Within r2SCAN meta-GGA, ScZr2Ru4Ga (R-3m, no. 166) is found to have an absorption cross section per particle volume (C_abs/V) for a small sphere immersed in water, 400 to 700 nm of 9.1 μm²/μm³ and an absorption cross section per particle volume (C_abs/V) for a small sphere immersed in water, 700 to 1350 nm of 6.5 μm²/μm³.